TlCm3O6 [Cmc21] was studied in r2SCAN shifted to the HSE06 gap, where its refractive index at long wavelengths equals 2.23, its electronic permittivity equals 4.98, its refractive index at 589 nm equals 2.41, its birefringence at long wavelengths equals 0.159, its birefringence at 589 nm equals 0.274 and its onset of direct absorption at 1 per μm equals 2.17 eV. Within r2SCAN+rVV10 shifted to the HSE06 gap, SnCu$_2$I$_4$ [C2/m] is found to have a refractive index at long wavelengths of 2.46, an electronic permittivity of 6.07, a refractive index at 589 nm of 2.67, a birefringence at long wavelengths of 0.148, a birefringence at 589 nm of 0.204 and an onset of direct absorption at 1 per μm of 2.91 eV. Co$_2$BaCs$_2$O$_6$ [C2/m] was studied in r2SCAN+U shifted to the HSE06 gap, where its refractive index at long wavelengths equals 1.87, its electronic permittivity equals 3.50, its refractive index at 589 nm equals 1.98, its birefringence at long wavelengths equals 0.443, its birefringence at 589 nm equals 0.598 and its onset of direct absorption at 1 per μm equals 2.47 eV. Within r2SCAN+rVV10 shifted to the HSE06 gap, ordered Rb$_{0.5}$K$_{0.5}$EuBi [P4mm] is found to have a refractive index at long wavelengths of 2.60, an electronic permittivity of 6.77, a refractive index at 589 nm of 2.62, a birefringence at long wavelengths of 0.192, a birefringence at 589 nm of 0.015 and an onset of direct absorption at 1 per μm of 1.29 eV. K4MgF6 [R-3c] was studied in r2SCAN shifted to the HSE06 gap, where its refractive index at long wavelengths equals 1.39, its electronic permittivity equals 1.93, its refractive index at 589 nm equals 1.40, its birefringence at long wavelengths equals 0.005, its birefringence at 589 nm equals 0.005 and its Abbe number equals 110. PbFCl-type LaSeF [P4/nmm] was studied in r2SCAN shifted to the HSE06 gap, where its refractive index at long wavelengths equals 2.43, its electronic permittivity equals 5.88, its refractive index at 589 nm equals 2.59, its birefringence at long wavelengths equals 0.161, its birefringence at 589 nm equals 0.231 and its onset of direct absorption at 1 per μm equals 2.68 eV. Within r2SCAN+rVV10 shifted to the HSE06 gap, PtSnSe4 [C2/m] is found to have a refractive index at long wavelengths of 3.58, an electronic permittivity of 12.8, a refractive index at 589 nm of 4.75, a birefringence at long wavelengths of 0.216, a birefringence at 589 nm of 0.282 and an onset of direct absorption at 1 per μm of 1.66 eV. Within r2SCAN+rVV10 shifted to the HSE06 gap, Al$_3$AsTe$_3$ [Cm] is found to have a refractive index at long wavelengths of 2.79, an electronic permittivity of 7.77, a refractive index at 589 nm of 3.07, a birefringence at long wavelengths of 0.090, a birefringence at 589 nm of 0.151 and an onset of direct absorption at 1 per μm of 2.32 eV. Within r2SCAN shifted to the HSE06 gap, Ca2NdBiO6 [R3] is found to have a refractive index at long wavelengths of 2.00, an electronic permittivity of 3.98, a refractive index at 589 nm of 2.06, a birefringence at long wavelengths of 0.044, a birefringence at 589 nm of 0.048 and a Abbe number of 19. C$_8$H$_{12}$Cl$_6$N$_6$O$_2$Sn [P$\bar{1}$] was studied in r2SCAN+rVV10 shifted to the HSE06 gap, where its refractive index at long wavelengths equals 1.79, its electronic permittivity equals 3.21, its refractive index at 589 nm equals 1.83, its birefringence at long wavelengths equals 0.292, its birefringence at 589 nm equals 0.333 and its Abbe number equals 25. BaKSbO$_4$ [I4mm] was studied in r2SCAN shifted to the HSE06 gap, where its refractive index at long wavelengths equals 1.86, its electronic permittivity equals 3.47, its refractive index at 589 nm equals 1.90, its birefringence at long wavelengths equals 0.039, its birefringence at 589 nm equals 0.043 and its Abbe number equals 35. Tl3Pr2PmS6 [C2/m] was studied in r2SCAN+rVV10 shifted to the HSE06 gap, where its refractive index at long wavelengths equals 2.58, its electronic permittivity equals 6.66, its refractive index at 589 nm equals 2.77, its birefringence at long wavelengths equals 0.023, its birefringence at 589 nm equals 0.031 and its onset of direct absorption at 1 per μm equals 2.95 eV. InCsP$_2$S$_7$ [C2] was studied in r2SCAN+rVV10 shifted to the HSE06 gap, where its refractive index at long wavelengths equals 2.22, its electronic permittivity equals 4.91, its refractive index at 589 nm equals 2.32, its birefringence at long wavelengths equals 0.094, its birefringence at 589 nm equals 0.126 and its Abbe number equals 15. Within r2SCAN+rVV10 shifted to the HSE06 gap, Ba2ScInTe5 [Cmc21] is found to have a refractive index at long wavelengths of 2.83, an electronic permittivity of 7.99, a refractive index at 589 nm of 3.39, a birefringence at long wavelengths of 0.123, a birefringence at 589 nm of 0.460 and an onset of direct absorption at 1 per μm of 1.60 eV. RhBiO$_3$ [C2/m] was studied in r2SCAN shifted to the HSE06 gap, where its refractive index at long wavelengths equals 2.79, its electronic permittivity equals 7.78, its refractive index at 589 nm equals 3.23, its birefringence at long wavelengths equals 0.581, its birefringence at 589 nm equals 1.268 and its onset of direct absorption at 1 per μm equals 2.28 eV. IrMgNaH$_6$ [P$\bar{4}$3m] was studied in r2SCAN shifted to the HSE06 gap, where its refractive index at long wavelengths equals 1.99, its electronic permittivity equals 3.96, its refractive index at 589 nm equals 2.03, its Abbe number equals 34, its onset of direct absorption at 1 per μm equals 5.53 eV and its calculated onset above band gap equals 0.71 eV. Within r2SCAN shifted to the HSE06 gap, CdCuNaSe$_2$ [P2/c] is found to have a refractive index at long wavelengths of 2.41, an electronic permittivity of 5.79, a refractive index at 589 nm of 2.59, a birefringence at long wavelengths of 0.110, a birefringence at 589 nm of 0.152 and an onset of direct absorption at 1 per μm of 3.14 eV. Within r2SCAN+rVV10 shifted to the HSE06 gap, HgKRbBr$_4$ [P2$_1$/m] is found to have a refractive index at long wavelengths of 1.80, an electronic permittivity of 3.25, a refractive index at 589 nm of 1.86, a birefringence at long wavelengths of 0.025, a birefringence at 589 nm of 0.016 and a Abbe number of 18. MnZnP$_2$O$_7$ [P2$_1$/c] was studied in r2SCAN+U shifted to the HSE06 gap, where its refractive index at long wavelengths equals 1.68, its electronic permittivity equals 2.83, its refractive index at 589 nm equals 1.70, its birefringence at long wavelengths equals 0.033, its birefringence at 589 nm equals 0.035 and its Abbe number equals 69. MgInMoO4 [Imma] was studied in r2SCAN+U shifted to the HSE06 gap, where its refractive index at long wavelengths equals 2.03, its electronic permittivity equals 4.11, its refractive index at 589 nm equals 2.09, its birefringence at long wavelengths equals 0.052, its birefringence at 589 nm equals 0.063 and its onset of direct absorption at 1 per μm equals 3.40 eV. Within r2SCAN+rVV10 shifted to the HSE06 gap, CdZnCl4 [C2/m] is found to have a refractive index at long wavelengths of 1.86, an electronic permittivity of 3.47, a refractive index at 589 nm of 1.89, a birefringence at long wavelengths of 0.052, a birefringence at 589 nm of 0.055 and a Abbe number of 40. Within r2SCAN+rVV10 shifted to the HSE06 gap, PuAuBr$_6$ [C2/m] is found to have a refractive index at long wavelengths of 2.34, an electronic permittivity of 5.47, a refractive index at 589 nm of 2.58, a birefringence at long wavelengths of 0.077, a birefringence at 589 nm of 0.325 and an onset of direct absorption at 1 per μm of 1.21 eV. C2H6NI2 [P-1] was studied in r2SCAN+rVV10 shifted to the HSE06 gap, where its refractive index at long wavelengths equals 2.16, its electronic permittivity equals 4.68, its refractive index at 589 nm equals 2.49, its birefringence at long wavelengths equals 1.021, its birefringence at 589 nm equals 1.679 and its onset of direct absorption at 1 per μm equals 2.63 eV. KCs$_2$Br$_3$ [P$\bar{3}$m1] was studied in r2SCAN+rVV10 shifted to the HSE06 gap, where its refractive index at long wavelengths equals 1.62, its electronic permittivity equals 2.64, its refractive index at 589 nm equals 1.65, its birefringence at long wavelengths equals 0.004, its birefringence at 589 nm equals 0.005 and its Abbe number equals 38. C$_{14}$H$_{14}$O$_3$ [P2$_1$] was studied in r2SCAN+rVV10 shifted to the HSE06 gap, where its refractive index at long wavelengths equals 1.79, its electronic permittivity equals 3.19, its refractive index at 589 nm equals 1.85, its birefringence at long wavelengths equals 0.394, its birefringence at 589 nm equals 0.477 and its Abbe number equals 15. Ba$_3$SiS$_5$ [I4/mcm] was studied in r2SCAN+rVV10 shifted to the HSE06 gap, where its refractive index at long wavelengths equals 2.21, its electronic permittivity equals 4.89, its refractive index at 589 nm equals 2.30, its birefringence at long wavelengths equals 0.004, its birefringence at 589 nm equals 0.005 and its Abbe number equals 20. Within r2SCAN+U shifted to the HSE06 gap, CoCu$_2$YBa$_2$O$_7$ [Pmmm] is found to have a refractive index at long wavelengths of 2.51, an electronic permittivity of 6.30, a refractive index at 589 nm of 3.16, a birefringence at long wavelengths of 0.276, a birefringence at 589 nm of 0.544 and an onset of direct absorption at 1 per μm of 1.96 eV. CsLiFeCl4 [P-1] was studied in r2SCAN+U+rVV10 shifted to the HSE06 gap, where its refractive index at long wavelengths equals 1.74, its electronic permittivity equals 3.03, its refractive index at 589 nm equals 1.77, its birefringence at long wavelengths equals 0.029, its birefringence at 589 nm equals 0.035 and its Abbe number equals 38. SnBeAg$_2$S$_4$ [I$\bar{4}$] was studied in r2SCAN shifted to the HSE06 gap, where its refractive index at long wavelengths equals 2.51, its electronic permittivity equals 6.30, its refractive index at 589 nm equals 2.80, its birefringence at long wavelengths equals 0.034, its birefringence at 589 nm equals 0.064 and its onset of direct absorption at 1 per μm equals 2.18 eV. Within r2SCAN shifted to the HSE06 gap, AlMnLa$_3$S$_7$ [P6$_3$] is found to have a refractive index at long wavelengths of 2.45, an electronic permittivity of 6.00, a refractive index at 589 nm of 2.59, a birefringence at long wavelengths of 0.009, a birefringence at 589 nm of 0.001 and a Abbe number of 13. Within r2SCAN shifted to the HSE06 gap, AuKS$_5$ [Ibam] is found to have a refractive index at long wavelengths of 2.29, an electronic permittivity of 5.24, a refractive index at 589 nm of 2.45, a birefringence at long wavelengths of 0.366, a birefringence at 589 nm of 0.490 and an onset of direct absorption at 1 per μm of 2.77 eV. Within r2SCAN+rVV10 shifted to the HSE06 gap, Mo2TeSe3 [P3m1] is found to have a refractive index at long wavelengths of 3.72, an electronic permittivity of 13.9, a refractive index at 589 nm of 4.48, a birefringence at long wavelengths of 0.794, a birefringence at 589 nm of 1.177 and an onset of direct absorption at 1 per μm of 1.69 eV.